When Ti in hcp Ru at the symmetric tilt grain boundary with boundary plane (11$\bar{2}$3) and rotation axis [1$\bar{1}$00] (solute coverage of one atom per 0.83 nm²) is calculated with DFT-r2SCAN (remark: only its sign was checked against measurements; the host has moments that may be an artifact), the Rice-Wang change in the work of separation per solute atom (negative if embrittling) (solute at its most stable site on either fracture surface) is 0.08 eV and the change in the work of separation per area (solute at its most stable site on either fracture surface) is 0.02 J/m².
We ran RPBE on Pd at the Σ9 (114)[1-10] symmetric tilt grain boundary in bcc Mo (one solute atom per 0.84 nm²) (remark: only its sign in r2SCAN was checked against measurements) and found that its Rice-Wang change in the work of separation per solute atom (negative if embrittling) (solute at its most stable site on either fracture surface) is -1.02 eV.